Relaxed structures from a DFT study of the reaction O-H* + ZrCp(NMe2)3 → O-Zr(C5H5)(NMe2)2* + HNMe2 (first ligand exchange) on hydroxylated bixbyite In2O3(111), with 3.4 bridging OH per nm²

They can include metastable forms and reference structures, such as a clean host or a free molecule. Learned potentials proposed many of the starting structures, and made any amorphous part.

A slab (C9H28In48N2O78Zr), relaxed in r2SCAN+rVV10 with the first 49 atoms held:
166
Lattice="14.3236 0 0 -7.1618 12.4046 0 0 0 30" pbc="T T F"
H 4.276 0.312 6.001
H 11.913 3.546 6
H 5.291 8.563 6
H 0.086 6.326 6.257
H -1.729 9.163 6.256
H 1.632 9.319 6.257
O 4.125 0.157 6.938
O 12.12 3.493 6.937
O 5.232 8.755 6.94
O -0.043 6.332 7.211
O 1.694 9.202 7.21
O -1.659 9.272 7.21
O 3.449 5.996 7.622
O -3.697 6.417 7.621
O 0.241 12.394 7.621
O 8.838 3.029 7.812
O 5.363 3.233 7.812
O 7.277 6.14 7.812
O 10.528 0.131 7.859
O 2.008 3.218 7.858
O 8.942 9.053 7.859
In -1.904 5.331 8.169
In 3.492 8.091 8.17
In -1.595 11.385 8.169
In 3.666 1.933 8.328
In 7.031 1.986 8.265
In 10.812 2.209 8.328
In 9.084 5.096 8.264
In 5.364 5.319 8.264
In 7 8.26 8.328
In -0.003 8.269 8.389
In 1.7 5.216 8.525
In -3.497 8.32 8.525
In 1.79 11.269 8.525
In 0.347 2.245 8.673
In -5.394 10.978 8.673
In 5.04 11.583 8.672
O 1.87 0.644 8.817
O 12.826 1.298 8.816
O 6.782 10.46 8.818
O -0.257 4.351 9.133
O 3.517 10.007 9.134
O -3.268 10.448 9.133
O 5.279 0.783 9.196
O 11.002 4.181 9.196
O 5.197 7.437 9.195
O -1.653 7.294 9.305
O 1.667 7.327 9.305
O -0.021 10.185 9.306
O 7.33 2.24 10.33
O 5.459 4.938 10.324
O 8.723 5.19 10.335
O 10.547 1.835 10.545
O 3.476 2.357 10.518
O 7.457 8.206 10.518
O 1.94 4.9 10.689
O -3.906 8.275 10.688
O 1.964 11.644 10.711
O 0.297 2.026 10.842
O -5.557 11.143 10.839
O 5.251 11.64 10.849
In 2.057 0.874 11.153
In 5.39 1.318 11.18
In 12.545 1.341 11.156
In 10.501 4.031 11.207
In 5.574 7.067 11.202
In 6.886 10.182 11.154
In 0.008 4.149 11.305
In -3.58 10.336 11.299
In 7.166 4.12 11.367
In -2.062 7.388 11.45
In 3.558 10.308 11.354
In 8.769 1.184 11.511
In 3.813 4.237 11.451
In 1.792 6.957 11.479
In 8.907 6.977 11.458
In 0.288 10.468 11.464
O -0.287 6.259 11.769
O -1.602 9.541 11.753
O -1.922 3.39 11.931
O 1.875 9.03 11.866
O 5.208 9.033 11.936
O -3.265 12.393 11.945
O 6.85 0.073 12.062
O 10.835 5.913 12.125
O 3.773 6.42 12.115
O 5.602 3.043 12.382
O 8.89 3.27 12.391
O 7 6.019 12.377
O 12.673 0.947 13.29
O 1.651 0.997 13.293
O 7.219 10.47 13.281
O 0.274 3.959 13.483
O 3.325 4.081 13.453
O 9.027 7.47 13.462
O -3.883 10.192 13.463
O 3.608 10.644 13.516
O 9.063 0.764 13.603
O -1.881 7.624 13.75
O 1.498 6.974 13.827
O 0.333 10.326 13.785
In -0.343 6.044 13.94
In -1.787 9.689 13.918
In -1.674 3.072 14.089
In 5.379 9.411 14.094
In -3.718 12.349 14.098
In 7.131 0.083 14.173
In 2.049 9.116 14.192
In -7.135 12.398 14.183
In 3.511 6.066 14.309
In 10.656 6.338 14.315
In 5.198 3.195 14.446
In 7.284 6.29 14.45
In 8.76 9.289 14.449
In 10.921 0.174 14.45
In 1.891 2.943 14.464
In 8.96 2.945 14.47
O 3.849 8.116 14.747
O -1.993 5.072 14.777
O -1.854 11.614 14.799
O 7.014 2.132 14.9
O 8.954 5.039 14.894
O 5.473 5.242 14.903
O 3.67 1.841 15.036
O 10.904 2.293 14.97
O 6.935 8.301 15.047
O 5.611 11.442 15.347
O 0.038 1.95 15.386
O -5.451 11.414 15.381
O 2.222 4.743 15.723
O -4.071 8.138 15.686
H -0.488 7.938 15.873
H -0.72 9.689 16.148
O 2.824 11.76 16.144
H -0.102 1.959 16.339
H 5.583 11.397 16.308
H -5.386 11.544 16.333
H 1.522 6.907 16.541
C -0.187 8.799 16.49
N 1.26 9.015 16.464
H 2.499 4.64 16.638
H -4.237 7.975 16.619
H 7.441 1.173 16.983
H 2.947 7.846 16.997
H 4.567 9.811 16.965
C 1.863 7.808 17.067
H -1.242 11.417 17.273
H -0.549 8.585 17.505
Zr 1.961 10.874 17.541
C 7.513 0.459 17.795
C -0.449 11.706 17.948
C 4.654 9.653 18.042
H 1.573 7.707 18.123
H 4.902 8.589 18.172
H 5.513 10.231 18.424
N 3.415 9.996 18.718
C 8.405 0.516 18.888
H 9.162 1.271 19.049
C -0.07 11.065 19.157
H -0.504 10.161 19.562
C 0.972 11.818 19.736
H 3.687 8.47 20.138
C 3.453 9.544 20.09
H 2.494 9.693 20.583
H 4.225 10.065 20.677
H 1.479 11.604 20.663

A slab (C9H28In48N2O78Zr), relaxed in r2SCAN+rVV10 with the first 49 atoms held:
166
Lattice="14.3236 0 0 -7.1618 12.4046 0 0 0 30" pbc="T T F"
H 4.276 0.312 6.001
H 11.913 3.546 6
H 5.291 8.563 6
H 0.086 6.326 6.257
H -1.729 9.163 6.256
H 1.632 9.319 6.257
O 4.125 0.157 6.938
O 12.12 3.493 6.937
O 5.232 8.755 6.94
O -0.043 6.332 7.211
O 1.694 9.202 7.21
O -1.659 9.272 7.21
O 3.449 5.996 7.622
O -3.697 6.417 7.621
O 0.241 12.394 7.621
O 8.838 3.029 7.812
O 5.363 3.233 7.812
O 7.277 6.14 7.812
O 10.528 0.131 7.859
O 2.008 3.218 7.858
O 8.942 9.053 7.859
In -1.904 5.331 8.169
In 3.492 8.091 8.17
In -1.595 11.385 8.169
In 3.666 1.933 8.328
In 7.031 1.986 8.265
In 10.812 2.209 8.328
In 9.084 5.096 8.264
In 5.364 5.319 8.264
In 7 8.26 8.328
In -0.003 8.269 8.389
In 1.7 5.216 8.525
In -3.497 8.32 8.525
In 1.79 11.269 8.525
In 0.347 2.245 8.673
In -5.394 10.978 8.673
In 5.04 11.583 8.672
O 1.87 0.644 8.817
O 12.826 1.298 8.816
O 6.782 10.46 8.818
O -0.257 4.351 9.133
O 3.517 10.007 9.134
O -3.268 10.448 9.133
O 5.279 0.783 9.196
O 11.002 4.181 9.196
O 5.197 7.437 9.195
O -1.653 7.294 9.305
O 1.667 7.327 9.305
O -0.021 10.185 9.306
O 7.311 2.246 10.329
O 5.446 4.946 10.33
O 8.719 5.211 10.329
O 10.55 1.843 10.527
O 3.48 2.341 10.529
O 7.449 8.218 10.526
O 1.944 4.881 10.69
O -3.906 8.28 10.691
O 1.954 11.647 10.688
O 0.297 2.025 10.845
O -5.559 11.141 10.847
O 5.26 11.646 10.845
In 2.055 0.873 11.179
In 5.413 1.283 11.207
In 12.541 1.349 11.157
In 10.501 4.051 11.206
In 5.564 7.074 11.209
In 6.886 10.186 11.173
In 0.002 4.14 11.313
In -3.584 10.335 11.313
In 3.571 10.327 11.301
In 7.16 4.135 11.367
In 8.758 1.199 11.464
In 3.819 4.216 11.467
In 1.784 6.921 11.452
In 8.902 6.989 11.465
In -2.059 7.391 11.457
In 0.262 10.489 11.451
O -0.292 6.251 11.779
O 1.875 9.018 11.76
O -1.608 9.533 11.775
O -1.931 3.395 11.938
O 5.195 9.037 11.955
O -3.264 12.385 11.956
O 6.874 0.048 12.134
O 10.839 5.932 12.134
O 3.762 6.428 12.138
O 5.601 3.04 12.381
O 8.887 3.324 12.377
O 6.995 6.032 12.377
O 1.647 0.975 13.326
O 12.666 0.956 13.286
O 7.191 10.487 13.311
O 9.125 0.844 13.475
O 0.27 3.947 13.492
O 3.327 4.07 13.469
O 9.024 7.488 13.468
O -3.885 10.205 13.494
O 3.572 10.65 13.451
O 1.493 6.981 13.811
O -1.861 7.623 13.805
O 0.366 10.206 13.811
In 2.109 9.081 13.931
In -0.345 6.032 13.961
In -1.782 9.688 13.952
In -1.688 3.057 14.102
In 5.357 9.441 14.122
In -3.676 12.342 14.12
In 7.147 12.399 14.236
In 3.504 6.054 14.328
In 10.652 6.348 14.33
In 0.176 12.398 14.319
In 10.864 0.173 14.408
In 7.282 6.291 14.45
In 1.893 2.928 14.469
In 8.97 2.953 14.451
In 5.237 3.161 14.453
In 8.742 9.3 14.467
O -2.005 5.057 14.775
O 3.779 8.151 14.801
O -1.777 11.607 14.792
O 7.058 2.107 14.899
O 8.957 5.049 14.894
O 5.471 5.232 14.897
O 3.681 1.836 15.048
O 10.898 2.265 15.018
O 6.903 8.299 15.038
O 5.422 11.45 15.334
O 0.022 1.939 15.408
O -5.503 11.403 15.414
O 2.179 4.786 15.699
O -4.109 8.132 15.694
O 2.003 11.896 15.762
H 0.149 9.485 16.15
H 5.111 11.328 16.287
H -0.136 1.93 16.359
H -5.46 11.506 16.371
H 2.33 4.765 16.648
H -4.183 8.015 16.645
H 2.325 8.163 17.016
H 8.292 1.845 17.085
C 0.558 9.514 17.151
H 4.51 8.96 17.311
H 6.083 9.717 17.513
C 1.709 8.832 17.603
Zr 2.308 11.369 17.594
N 4.428 11.012 17.822
C 5.055 9.694 17.907
C 8.642 1.962 18.113
H 9.358 2.796 18.146
H 6.268 12.018 18.125
C 0.069 10.314 18.209
H -0.789 10.969 18.16
H 11.977 0.582 18.454
C 5.244 11.987 18.538
N 9.24 0.732 18.594
H 7.771 2.247 18.721
H 5.113 9.333 18.944
C 1.923 9.198 18.957
C 0.907 10.103 19.332
H 2.725 8.842 19.586
H 5.346 11.742 19.606
C 9.546 0.798 20.007
H 10.268 1.598 20.223
H 0.794 10.57 20.299
H 2.83 12.265 20.358
H 8.648 0.992 20.614

A slab (C9H28In48N2O78Zr), relaxed in r2SCAN+rVV10 with the first 49 atoms held:
166
Lattice="14.3236 0 0 -7.1618 12.4046 0 0 0 30" pbc="T T F"
H 4.276 0.312 6.001
H 11.913 3.546 6
H 5.291 8.563 6
H 0.086 6.326 6.257
H -1.729 9.163 6.256
H 1.632 9.319 6.257
O 4.125 0.157 6.938
O 12.12 3.493 6.937
O 5.232 8.755 6.94
O -0.043 6.332 7.211
O 1.694 9.202 7.21
O -1.659 9.272 7.21
O 3.449 5.996 7.622
O -3.696 6.416 7.621
O 0.241 12.394 7.621
O 8.838 3.029 7.812
O 5.363 3.233 7.812
O 7.277 6.14 7.812
O 10.528 0.13 7.859
O 2.008 3.218 7.858
O 8.942 9.052 7.859
In -1.904 5.331 8.169
In 3.492 8.091 8.17
In -1.595 11.385 8.169
In 3.666 1.933 8.328
In 7.031 1.986 8.265
In 10.812 2.209 8.328
In 9.084 5.096 8.264
In 5.364 5.319 8.264
In 7 8.26 8.328
In -0.003 8.269 8.389
In 1.7 5.216 8.525
In -3.497 8.32 8.525
In 1.79 11.269 8.525
In 0.347 2.245 8.673
In -5.394 10.978 8.673
In 5.04 11.583 8.672
O 1.87 0.644 8.817
O 12.826 1.298 8.816
O 6.782 10.46 8.818
O -0.257 4.351 9.133
O 3.517 10.007 9.134
O -3.268 10.448 9.133
O 5.279 0.783 9.196
O 11.002 4.181 9.196
O 5.198 7.437 9.195
O -1.653 7.294 9.305
O 1.667 7.327 9.305
O -0.021 10.185 9.306
O 7.341 2.216 10.338
O 5.466 4.948 10.315
O 8.727 5.183 10.335
O 3.471 2.349 10.506
O 7.459 8.203 10.519
O 10.541 1.826 10.561
O 1.935 4.897 10.685
O -3.904 8.268 10.686
O 1.958 11.649 10.722
O 0.296 2.024 10.841
O -5.558 11.142 10.834
O 5.252 11.641 10.848
In 2.06 0.873 11.143
In 5.415 1.292 11.193
In 12.545 1.341 11.153
In 10.505 4.024 11.206
In 5.578 7.067 11.201
In 6.887 10.18 11.152
In 0.008 4.145 11.304
In -3.584 10.33 11.294
In 3.56 10.309 11.343
In 7.166 4.109 11.354
In 3.814 4.23 11.425
In -2.058 7.387 11.447
In 1.788 6.954 11.466
In 8.909 6.97 11.455
In 0.28 10.5 11.491
In 8.763 1.172 11.568
O -0.287 6.257 11.769
O -1.596 9.538 11.751
O -1.919 3.387 11.936
O 1.867 9.032 11.853
O 5.208 9.034 11.937
O -3.263 12.385 11.931
O 10.847 5.909 12.127
O 3.769 6.422 12.099
O 6.866 0.086 12.162
O 5.565 3.064 12.329
O 8.897 3.266 12.387
O 7.003 6.007 12.372
O 12.699 0.946 13.293
O 1.659 1 13.285
O 7.233 10.466 13.271
O 3.308 4.087 13.432
O -3.892 10.176 13.443
O 0.276 3.958 13.486
O 9.033 7.458 13.457
O 3.601 10.651 13.503
O 9.078 0.76 13.683
O 1.498 6.97 13.822
O -1.866 7.628 13.775
O 0.341 10.308 13.833
In -0.344 6.043 13.937
In -1.788 9.695 13.909
In -1.663 3.076 14.093
In 2.069 9.102 14.124
In 5.39 9.413 14.102
In -3.717 12.348 14.081
In -7.113 12.386 14.188
In 3.514 6.068 14.286
In -3.661 6.34 14.318
In 7.153 0.089 14.365
In 10.968 0.175 14.422
In 5.175 3.223 14.392
In 7.287 6.283 14.442
In 8.763 9.281 14.437
In 1.894 2.939 14.461
In 8.973 2.96 14.461
O 3.852 8.115 14.723
O 6.988 2.226 14.763
O -1.987 5.075 14.786
O -1.888 11.592 14.779
O 8.965 5.046 14.908
O 5.46 5.26 14.891
O 3.677 1.845 15.032
O 10.923 2.297 14.979
O 6.946 8.29 15.04
O 5.666 11.359 15.322
O 0.048 1.937 15.39
O -5.432 11.412 15.372
O 2.225 4.738 15.723
O -4.074 8.135 15.693
H -0.557 8.266 15.977
H 5.385 11.367 16.244
H -0.086 1.945 16.343
H -0.51 9.996 16.318
H -5.384 11.542 16.324
O 3.152 11.733 16.255
H 1.53 6.918 16.39
N 1.381 9.034 16.464
H 2.543 4.614 16.622
H -4.295 7.943 16.609
C -0.078 9.031 16.609
N 7.503 0.077 16.922
H 9.12 1.467 16.918
H 7.492 2.195 16.899
H 2.983 7.756 16.941
H 5.514 0.813 16.961
C 1.894 7.763 16.985
C 8.097 1.378 17.298
Zr 1.844 10.986 17.331
H -1.507 11.502 17.301
C 6.137 0.061 17.459
H -0.387 8.808 17.642
H 1.565 7.603 18.021
H 8.132 1.485 18.39
H 6.145 0.285 18.535
H 4.56 11.027 18.971
H 3.23 8.718 19.203
C 3.522 10.918 19.247
C 2.817 9.701 19.361
H 10.023 0.62 19.508
C 2.624 11.971 19.529
C 1.484 9.999 19.731
C 1.362 11.401 19.831
H 0.696 9.278 19.896
H 0.469 11.946 20.098

A slab (C9H28In48N2O78Zr), relaxed in r2SCAN+rVV10 with the first 49 atoms held:
166
Lattice="14.3236 0 0 -7.1618 12.4046 0 0 0 30" pbc="T T F"
H 4.276 0.312 6.001
H 11.913 3.546 6
H 5.291 8.563 6
H 0.086 6.326 6.257
H -1.729 9.163 6.256
H 1.632 9.319 6.257
O 4.125 0.157 6.938
O 12.12 3.493 6.937
O 5.232 8.755 6.94
O -0.043 6.332 7.211
O 1.694 9.202 7.21
O -1.659 9.272 7.21
O 3.449 5.996 7.622
O -3.696 6.416 7.621
O 0.241 12.394 7.621
O 8.838 3.029 7.812
O 5.363 3.233 7.812
O 7.277 6.14 7.812
O 10.528 0.13 7.859
O 2.008 3.218 7.858
O 8.942 9.052 7.859
In -1.904 5.331 8.169
In 3.492 8.091 8.17
In -1.595 11.385 8.169
In 3.666 1.933 8.328
In 7.031 1.986 8.265
In 10.812 2.209 8.328
In 9.084 5.096 8.264
In 5.364 5.319 8.264
In 7 8.26 8.328
In -0.003 8.269 8.389
In 1.7 5.216 8.525
In -3.497 8.32 8.525
In 1.79 11.269 8.525
In 0.347 2.245 8.673
In -5.394 10.978 8.673
In 5.04 11.583 8.672
O 1.87 0.644 8.817
O 12.826 1.298 8.816
O 6.782 10.46 8.818
O -0.257 4.351 9.133
O 3.517 10.007 9.134
O -3.268 10.448 9.133
O 5.279 0.783 9.196
O 11.002 4.181 9.196
O 5.198 7.437 9.195
O -1.653 7.294 9.305
O 1.667 7.327 9.305
O -0.021 10.185 9.306
O 7.335 2.224 10.338
O 5.458 4.943 10.324
O 8.727 5.186 10.34
O 10.543 1.836 10.546
O 3.471 2.345 10.523
O 7.451 8.203 10.521
O 1.939 4.893 10.685
O -3.906 8.271 10.689
O 1.958 11.644 10.711
O 0.305 2.037 10.835
O -5.553 11.144 10.828
O 5.249 11.645 10.851
In 12.553 1.36 11.129
In 2.045 0.868 11.174
In 5.393 1.301 11.186
In 10.502 4.036 11.206
In 5.569 7.088 11.217
In 6.889 10.18 11.172
In 0.006 4.152 11.304
In -3.588 10.333 11.302
In 3.564 10.3 11.334
In 7.164 4.115 11.362
In 3.814 4.228 11.443
In -2.06 7.388 11.45
In 8.776 1.175 11.537
In 1.786 6.942 11.458
In 8.903 6.977 11.462
In 0.281 10.479 11.461
O -0.283 6.267 11.774
O 1.851 9.016 11.825
O -1.596 9.535 11.758
O -1.923 3.417 11.925
O 5.203 9.052 11.977
O -3.27 12.389 11.954
O 6.862 0.07 12.101
O 10.846 5.918 12.13
O 3.761 6.419 12.11
O 5.593 3.042 12.366
O 8.898 3.259 12.395
O 6.992 6.01 12.377
O 12.711 1.018 13.231
O 1.617 0.964 13.322
O 7.304 10.431 13.258
O 3.317 4.074 13.448
O 0.283 3.97 13.48
O 9.033 7.444 13.468
O -3.875 10.166 13.459
O 3.489 10.641 13.479
O 9.099 0.746 13.651
O -1.859 7.623 13.794
O 0.342 10.3 13.849
In -0.347 6.035 13.943
O 1.49 6.983 13.857
In -1.789 9.69 13.917
In -1.661 3.065 14.093
In 2.079 9.09 14.071
In -3.75 12.331 14.104
In 7.13 0.087 14.228
In 5.401 9.5 14.188
In 7.135 12.337 14.243
In 11.048 0.132 14.347
In 3.523 6.067 14.3
In 10.658 6.327 14.323
In 5.185 3.193 14.422
In 7.284 6.283 14.449
In 8.764 9.269 14.449
In 1.881 2.927 14.463
In 8.986 2.925 14.467
O 3.857 8.126 14.713
O -1.995 5.058 14.785
O -1.873 11.61 14.775
O 7.012 2.152 14.855
O 8.959 5.018 14.904
O 5.468 5.232 14.908
O 3.669 1.835 15.048
O 10.927 2.254 15.04
O 6.948 8.278 15.063
O 5.518 11.418 15.221
O 0.024 1.97 15.391
O -5.43 11.381 15.401
O 2.22 4.757 15.725
O -4.067 8.111 15.708
H -0.338 8.261 15.99
H -0.125 1.971 16.342
H -0.479 9.98 16.341
H -5.401 11.489 16.357
O 2.875 12.35 16.39
H 1.738 7.101 16.454
H 10.357 0.843 16.582
H 2.544 4.627 16.621
H -4.325 7.901 16.611
N 1.477 9.196 16.605
C 0.016 9.057 16.662
H 3.161 7.99 16.99
C 2.078 7.941 17.072
H 5.091 0.263 17.187
H 6.774 1.953 17.179
N -0.015 12.297 17.415
H 8.448 1.572 17.527
H -1.681 10.989 17.543
Zr 1.7 11.14 17.478
H -0.338 8.789 17.671
C 7.419 1.29 17.761
C -1.402 12.018 17.763
H 1.783 7.725 18.108
H 7.25 1.469 18.834
H 4.569 11.584 18.776
H -1.573 12.206 18.834
H 3.675 9.08 18.978
C 3.605 11.288 19.164
C 3.128 9.967 19.254
H 9.788 0.832 19.629
C 2.573 12.158 19.594
C 1.795 10.014 19.736
H 1.151 9.163 19.907
C 1.456 11.369 19.959
H 0.51 11.738 20.327
